We ran DFT (PBEsol) on tetragonal HfZrSi2SeS in P4mm, #99 (remark: doubtful) and found that its mixing energy relative to HfZrSi2S2 and HfZrSi2Se2 in the P4mm structure is 10.08 meV atom⁻¹.